Computed values

At the ωB97M-V//ωB97X-D3(BJ) level, the gas-phase dissociation Sc(vinyl)3⁻ (rearranged) → Sc(vinyl)2 + C2H3⁻ (remark: not checked against measurements) shows a 0 K dissociation energy of 3.12 eV.
At the ωB97M-V//ωB97X-D3(BJ) level, the gas-phase dissociation InCl2(SMe)⁺ → InCl2 + SMe⁺ (rearranged) (remark: not checked against measurements) shows a 0 K dissociation energy of 1.46 eV.
At the ωB97M-V//ωB97X-D3(BJ) level, the gas-phase dissociation Fe(CO)4(PMe3)⁻ (in loosely held pieces) → Fe(CO)4⁻ + PMe3 (remark: not checked against measurements; the double hybrid and the other functionals disagree) shows a 0 K dissociation energy of 0.29 eV.
At the ωB97M-V//ωB97X-D3(BJ) level, the gas-phase dissociation CoCp(C2Me2)(CO)⁺ → Co(C2Me2)(CO) + Cp⁺ (C2Me2: 2-butyne) (remark: not checked against measurements; the double hybrid and the other functionals disagree) shows a 0 K dissociation energy of 5.09 eV.
At the ωB97M-V//ωB97X-D3(BJ) level, the gas-phase dissociation Co(EtCp)(OH)⁺ → Co(EtCp) + OH⁺ (remark: not checked against measurements; a ground state's spin is unsure) shows a 0 K dissociation energy of 9.49 eV.
According to ωB97M-V//ωB97X-D3(BJ), the gas-phase dissociation HfF2(NMe2)2⁺ → HfF2(NMe2) + NMe2⁺ (rearranged) (remark: not checked against measurements) has a 0 K dissociation energy of 2.04 eV.
At the ωB97M-V//ωB97X-D3(BJ) level, the gas-phase dissociation CoCp(NCMe)⁻ → Co(NCMe)⁻ (as loosely held pieces) + Cp (NCMe: acetonitrile) (remark: not checked against measurements; the ion may have a lower form) shows a 0 K dissociation energy of 3.82 eV.
At the ωB97M-V//ωB97X-D3(BJ) level, the gas-phase dissociation MnCp(CO)(N2)⁺ → MnCp(N2)⁺ + CO (remark: not checked against measurements; a ground state's spin is unsure) shows a 0 K dissociation energy of 0.57 eV.
At the ωB97M-V//ωB97X-D3(BJ) level, the gas-phase dissociation V(OH)(OEt)3⁺ → V(OH)(OEt)2 + OEt⁺ (rearranged) (remark: not checked against measurements) shows a 0 K dissociation energy of 2.53 eV.
At the ωB97M-V//ωB97X-D3(BJ) level, the gas-phase dissociation NbF5(NCMe)⁺ (rearranged) → NbF4(NCMe) + F⁺ (NCMe: acetonitrile) (remark: not checked against measurements) shows a 0 K dissociation energy of 11.01 eV.
At the ωB97M-V//ωB97X-D3(BJ) level, the gas-phase dissociation BMe2(CH2Ph)⁺ → BMe(CH2Ph) + CH3⁺ (remark: not checked against measurements) shows a 0 K dissociation energy of 6.03 eV.
At the ωB97M-V//ωB97X-D3(BJ) level, the gas-phase dissociation La(vinyl)3⁻ → La(vinyl)2 + C2H3⁻ (remark: not checked against measurements) shows a 0 K dissociation energy of 3.06 eV.
According to ωB97M-V//ωB97X-D3(BJ), the gas-phase dissociation Mo(CO)5(SMe2)⁺ → Mo(CO)4(SMe2) + CO⁺ (remark: not checked against measurements; far from the other functionals) has a 0 K dissociation energy of 8.56 eV.
According to ωB97M-V//ωB97X-D3(BJ), the gas-phase dissociation Ge(OH)(iPr-amd)⁻ (rearranged) → Ge(OH)⁻ + iPr-amd (iPr-amd: N,N'-diisopropylacetamidinato) (remark: not checked against measurements; the ion is at best metastable; a dipole-bound anion wouldn't show in this basis) has a 0 K dissociation energy of 3.14 eV.
At the ωB97M-V//ωB97X-D3(BJ) level, the gas-phase dissociation Ni(OH)(dmamp)⁺ → Ni(OH) + dmamp⁺ (rearranged) (dmamp: 1-dimethylamino-2-methyl-2-propoxo) (remark: not checked against measurements) shows a 0 K dissociation energy of 1.02 eV.
According to ωB97M-V//ωB97X-D3(BJ), the gas-phase dissociation MoO2Cl2(thf)⁺ (in loosely held pieces) → MoO2Cl(thf)⁺ + Cl (thf: tetrahydrofuran) (remark: not checked against measurements) has a 0 K dissociation energy of 0.98 eV.
At the ωB97M-V//ωB97X-D3(BJ) level, the gas-phase dissociation Cr(CO)5(NCMe)⁺ → Cr(CO)4(NCMe) + CO⁺ (NCMe: acetonitrile) (remark: not checked against measurements; far from the other functionals; the double hybrid and the other functionals disagree) shows a 0 K dissociation energy of 9.06 eV.
At the ωB97M-V//ωB97X-D3(BJ) level, the gas-phase dissociation LaEt2(OH)⁺ (rearranged) → LaEt2⁺ + OH (remark: not checked against measurements) shows a 0 K dissociation energy of 3.45 eV.
At the ωB97M-V//ωB97X-D3(BJ) level, the gas-phase dissociation Co(CO)2(NO)(PMe3)⁺ → Co(CO)2(NO)⁺ + PMe3 (remark: not checked against measurements; far from the other functionals; spin-contaminated) shows a 0 K dissociation energy of 2.12 eV.
At the ωB97M-V//ωB97X-D3(BJ) level, the gas-phase dissociation ZrPh(OMe)3⁺ (rearranged) → ZrPh(OMe)2⁺ (rearranged) + OCH3 (remark: not checked against measurements) shows a 0 K dissociation energy of 2.99 eV.
According to ωB97M-V//ωB97X-D3(BJ), the gas-phase dissociation CoCp(C2Me2)⁻ → Co(C2Me2)⁻ + Cp (C2Me2: 2-butyne) (remark: not checked against measurements; a ground state's spin is unsure) has a 0 K dissociation energy of 4.26 eV.
According to ωB97M-V//ωB97X-D3(BJ), the gas-phase dissociation TaCl2(OH)⁻ (rearranged) → TaCl2 + OH⁻ (remark: not checked against measurements; a ground state's spin is unsure) has a 0 K dissociation energy of 4.74 eV.
At the ωB97M-V//ωB97X-D3(BJ) level, the gas-phase dissociation BMe2(CH2SiMe3)⁺ → BMe2 + CH2SiMe3⁺ (rearranged) (remark: not checked against measurements) shows a 0 K dissociation energy of 1.95 eV.
At the ωB97M-V//ωB97X-D3(BJ) level, the gas-phase dissociation CrO2(OiPr)2⁻ → CrO(OiPr)2 + O⁻ (remark: not checked against measurements; the double hybrid and the other functionals disagree) shows a 0 K dissociation energy of 5.41 eV.
According to ωB97M-V//ωB97X-D3(BJ), the gas-phase dissociation YCp2Br⁺ → YCp2 + Br⁺ (remark: not checked against measurements) has a 0 K dissociation energy of 8.45 eV.
According to ωB97M-V//ωB97X-D3(BJ), the gas-phase dissociation Co(MeCp)(C4H6)⁻ (rearranged) → Co(MeCp)⁻ + 1,3-C4H6 (ligand: butadiene) (remark: not checked against measurements; the double hybrid and the other functionals disagree; a ground state's spin is unsure) has a 0 K dissociation energy of 1.85 eV.
At the ωB97M-V//ωB97X-D3(BJ) level, the gas-phase dissociation AsMe2(NiPr2)⁺ → AsMe(NiPr2)⁺ + CH3 (remark: not checked against measurements; the ion is at best metastable) shows a 0 K dissociation energy of 1.59 eV.
At the ωB97M-V//ωB97X-D3(BJ) level, the gas-phase dissociation Ti(NCO)(NMe2)3⁻ → Ti(NCO)(NMe2)2 + NMe2⁻ (remark: not checked against measurements) shows a 0 K dissociation energy of 3.78 eV.
At the ωB97M-V//ωB97X-D3(BJ) level, the gas-phase dissociation SiCl3(iPr-amd)⁺ → SiCl3 + iPr-amd⁺ (rearranged) (iPr-amd: N,N'-diisopropylacetamidinato) (remark: not checked against measurements) shows a 0 K dissociation energy of 1.62 eV.
At the ωB97M-V//ωB97X-D3(BJ) level, the gas-phase dissociation MoCl(PMe3)⁻ → Mo(PMe3)⁻ (as loosely held pieces) + Cl (remark: not checked against measurements) shows a 0 K dissociation energy of 5.09 eV.
At the ωB97M-V//ωB97X-D3(BJ) level, the gas-phase dissociation CoCp(CO)(NMe3)⁻ (in loosely held pieces) → CoCp(CO)⁻ + NMe3 (remark: not checked against measurements; spin-contaminated) shows a 0 K dissociation energy of 0.25 eV.
According to ωB97M-V//ωB97X-D3(BJ), the gas-phase dissociation Te(NEtMe)2⁻ → Te(NEtMe)⁻ + NEtMe (remark: not checked against measurements) has a 0 K dissociation energy of 0.48 eV.